Simulation summary

tetragonal SrTiO3 [#140], Co-for-Ti substitution (Co(Ti)), charge 0, spin 1/2, about C1 symmetry, nucleus: Ti with 6 O at 1.89 to 2.04 Å, 3.89 Å from the atom with the most spin
functional: PBEsol on HSE06 geometries
remark: not checked against measurements; some of the distortion may be the host's own
C_Q(⁴⁷Ti): 7.53 MHz

ferroelectric orthorhombic HfO2, Ti-for-Hf substitution (Ti(Hf)), charge -1, spin 1/2, about C1 symmetry, nucleus: Ti with 7 O at 2.03 to 2.39 Å, part of the defect and with the most spin
functional: r2SCAN on HSE06 geometries
remark: not checked against measurements; the electron may be partly the host's own
C_Q(⁴⁷Ti): 54.3 MHz